Computed values

crystal; system; theory; remark; smallest principal value of the zero-frequency dielectric tensor; intermediate principal static dielectric constant; maximum static dielectric eigenvalue ε_max
perovskite CaTiO3 with 4 Hf for Ti in 8 formula units; one quasi-random cell, stress-free, space group P1, pseudocubic axes a ≤ b ≤ c, single domain at 0 K and fixed strain; LDA; "the same calculation in r2SCAN+rVV10 missed its lab check; the cell is polar, so this may be a frozen ferroelectric's response; r2SCAN+rVV10 overestimates undoped CaTiO3's permittivity"; 36.3; 44.6; 58.6
perovskite phase of BaTiO3; (001) film at +2% biaxial strain, space group Amm2, pseudocubic axes a ≤ b, single domain at 0 K and fixed strain; r2SCAN+rVV10 with PBEsol's Born charges and ε∞; "this method missed its lab check; the cell is polar, so this may be a frozen ferroelectric's response"; 20.2; 33.9; 137
oxygen-deficient Y-doped rutile TiO2 (2 Ti-site Y and 1 O vacancy in 8 f.u.); lowest arrangement found, (101) film clamped to the lattice of RuO2, space group P1, the ideal rutile cell's axes, single domain at 0 K and fixed strain; LDA; "the same calculation in r2SCAN+rVV10 missed its lab check; the rutile cell is partly reconstructed; the cell is polar, so this may be a frozen ferroelectric's response; undoped rutile TiO2 comes out much too soft"; 22.8; 33.7; 56.4
perovskite CaTiO3 with 1 Y and 1 Ta both substituting for Ti per 8 formula units; lowest arrangement found, stress-free, space group P1, pseudocubic axes a ≤ b ≤ c, single domain at 0 K and fixed strain; r2SCAN+rVV10 with PBEsol's Born charges and ε∞; "this method missed its lab check; a very soft mode makes the permittivity uncertain along one axis; the cell is polar, so this may be a frozen ferroelectric's response; r2SCAN+rVV10 overestimates undoped CaTiO3's permittivity"; 79.6; 106; 253